Calculated properties

Task: estimate the PBEsol ΔSCF on r2SCAN geometries result for Sb(N) in beta-N4Si3 in P6_3/m, No. 176 (charge +2, on the N site with 3 Si at 1.73 Å, atom: N with 3 Si at 1.86 Å and 1 Sb at 2.33 Å, 2.3 Å from the defect) (remark: such values missed their lab check).
Answer: N 1s core-level shift relative to the same site in the perfect crystal 2.19 eV and N 1s core-level shift with respect to the site-averaged pristine bulk value 1.91 eV

Q: What does r2SCAN ΔSCF on r2SCAN+rVV10 geometries give for an N atom (in C9H17N2Zr; bonded to 2 C and Zr; N-C 1.44 to 1.46 Å, N-Zr 2.05 Å) of reacted ZrCp(NMe2)3 (split into C9H17N2Zr (on O) and C2H6N (on Si)) on dried amorphous SiO2, with strained, exposed Si and 1.4 free OH per nm² (coverage 0.69 per nm²) (remark: not checked against measurements; one small patch, and a learned potential made the glass; the surface is metastable, as it has a lower form; other products may be lower)?
A: The XPS chemical shift of N 1s relative to nitrogen bonded to 2 C and Zr in gaseous cyclopentadienyl tris(dimethylamino)zirconium is 0.30 eV, the initial-state part of the N 1s shift (relative to N bonded to 2 C and Zr in gaseous ZrCp(NMe2)3) is 0.87 eV and the final-state (screening) part of the N 1s shift (relative to N bonded to 2 C and Zr in gaseous ZrCp(NMe2)3) is -0.57 eV.